AgZrZnSn (Pmmm) (lattice parameters set to MgZrZnSn values) was studied in DFT-LDA, where its density of states within about 0.2 eV of the Fermi energy equals 0.371 states/eV per atom and its average Fermi velocity equals 6.088 10⁵ m/s.
Within GAM, YNi4Ga (Cmmm) is found to have a density of states within about 0.2 eV of the Fermi energy of 0.581 states/eV per atom.
CaPtPb2O6 (Cmmm) (+1.5% [100] uniaxial strain) was studied in DFT-LDA (remark: doubtful: the average over energy may be far from the value at the Fermi level itself, and can even change the other way), where its density of states within about 0.2 eV of the Fermi energy equals 0.305 states/eV per atom.
Within r²SCAN+rVV10, 1T-PdS2 (P-3m1) (lattice parameters set to PdSe2 values) is found to have a density of states within about 0.2 eV of the Fermi energy of 0.270 states/eV per atom and an average Fermi velocity of 3.140 10⁵ m/s.
ZrTiZn (P4/mmm) was studied in HSE, where its density of states within about 0.2 eV of the Fermi energy equals 0.698 states/eV per atom, its G_H equals 56.33 GPa, its E_VRH equals 144.5 GPa, its single-crystal elastic constant C11 equals 178.9 GPa, its single-crystal elastic constant C12 equals 56.79 GPa and its single-crystal elastic constant C13 equals 96.05 GPa.
Within HSE, In2GaBi3 (Cm) is found to have a density of states within about 0.2 eV of the Fermi energy of 0.376 states/eV per atom.
Within SCAN, Sc2S (P-3m1) (+1.2% uniaxial strain along [1-100]) is found to have a density of states within about 0.2 eV of the Fermi energy of 1.006 states/eV per atom and an average Fermi velocity of 2.412 10⁵ m/s.
Within r²SCAN+rVV10, 2H-NbSe2 (under biaxial strain of +3% in the (0001) plane) is found to have a density of states within about 0.2 eV of the Fermi energy of 1.030 states/eV per atom, a strain energy E_s of 23.25 meV per atom and a mean in-plane stress (negative in compression) of 5.186 GPa.
Within r²SCAN, Sc2Pd2CuAu (Amm2) (on the lattice of Sc2Pd2AgAu) is found to have a density of states within about 0.2 eV of the Fermi energy of 0.571 states/eV per atom.
NbO (R-3m) was studied in SOGGA, where its density of states within about 0.2 eV of the Fermi energy equals 0.451 states/eV per atom and its average Fermi velocity equals 7.503 10⁵ m/s.
Within WC, hexagonal Mn3Ge (P63/mmc) is found to have a density of states within about 0.2 eV of the Fermi energy of 1.526 states/eV per atom, a spin polarization near the Fermi level of -14.78 % and a largest on-site spin moment of 2.353 Bohr magnetons. Experiment gives Mn3Ge (P63/mmc) an ordered moment of 2.4 μB (D0_19, for Mn, 77 K, composition Mn3.4Ge).
CuAu2Zn (P4mm) was studied in r²SCAN, where its density of states within about 0.2 eV of the Fermi energy equals 0.255 states/eV per atom, its average Fermi velocity equals 11.94 10⁵ m/s, its direction-averaged ω_p equals 8.134 eV, its unscreened plasma energy in the basal plane equals 8.255 eV, its ħω_p,c equals 7.886 eV and its product of resistivity and electron mean free path, averaged over directions equals 9.074 10⁻¹⁶ Ω m².
Within GGA-PBEsol, CsMgZn3Sb3 (Pmm2) (lattice parameters set to CsMgZn3As3 values) is found to have a density of states within about 0.2 eV of the Fermi energy of 0.102 states/eV per atom.
CuAl5 (P-3m1) (lattice parameters set to AgAl5 values) was studied in r²SCAN, where its density of states within about 0.2 eV of the Fermi energy equals 0.395 states/eV per atom, its direction-averaged ω_p equals 9.158 eV, its unscreened plasma energy in the basal plane equals 9.665 eV, its ħω_p,c equals 8.046 eV, its product of resistivity and electron mean free path, averaged over directions equals 6.884 10⁻¹⁶ Ω m² and its in-plane ρλ product equals 6.270 10⁻¹⁶ Ω m².
Within MS-PBEl, LaTiAu2Ga (I-4m2) is found to have a density of states within about 0.2 eV of the Fermi energy of 0.767 states/eV per atom.
Ni2AuCd (P4/mmm) (+0.5% [100] uniaxial strain) was studied in HSEsol+SOC, where its density of states within about 0.2 eV of the Fermi energy equals 0.317 states/eV per atom and its average Fermi velocity equals 6.541 10⁵ m/s.
Within HISS, Ti2Au (I4/mmm) is found to have a density of states within about 0.2 eV of the Fermi energy of 0.264 states/eV per atom and an average Fermi velocity of 6.065 10⁵ m/s.
L12 TaIr3 was studied in rMS-RPBEl, where its density of states within about 0.2 eV of the Fermi energy equals 0.340 states/eV per atom and its average Fermi velocity equals 6.334 10⁵ m/s.
Mg2Pd2Al (Immm) (+1.5% [001] uniaxial strain) was studied in r²SCAN, where its density of states within about 0.2 eV of the Fermi energy equals 0.365 states/eV per atom, its strain energy E_s equals 0.910 meV per atom and its uniaxial stress (+ tensile, − compressive) equals 1.196 GPa.
Within GGA-PBEsol, Ti2H (C2/m) (remark: doubtful: it relaxed to a cell whose proportions differ from the given one's by over 8%) is found to have a density of states within about 0.2 eV of the Fermi energy of 1.109 states/eV per atom, an average Fermi velocity of 3.282 10⁵ m/s, a direction-averaged ω_p of 5.575 eV, an unscreened plasma energy in the basal plane of 5.544 eV, a ħω_p,c of 5.636 eV and a product of resistivity and electron mean free path, averaged over directions of 5.685 10⁻¹⁶ Ω m².
GaAlNAs (P2221) (under biaxial strain of -2% in the (010) plane) was studied in r²SCAN (remark: doubtful: the average over energy may be far from the value at the Fermi level itself, and can even change the other way), where its density of states within about 0.2 eV of the Fermi energy equals 0.149 states/eV per atom.
TiRh2 (Cmmm) was studied in r²SCAN, where its density of states within about 0.2 eV of the Fermi energy equals 0.649 states/eV per atom.
Within HSE, B3N2As (P3m1) (lattice parameters set to B3N2P values) is found to have a density of states within about 0.2 eV of the Fermi energy of 0.056 states/eV per atom.
Within HSE, InAl3N3P (Amm2) is found to have a density of states within about 0.2 eV of the Fermi energy of 0.044 states/eV per atom.